Simulation summary

compound & space group & case & method & EA [eV] \\
\hline
(11$\bar{2}$0) trigonal strontium magnesium phosphide SrMg$_{5}$P$_{4}$ surface & No. 164 & 8.4 Å slab & DFT (LDA) & 3.3 \\
(100) orthorhombic In$_{3}$PAs$_{2}$ surface & No. 44 & 4.3 Å slab & DFT (LDA) & 3.7 \\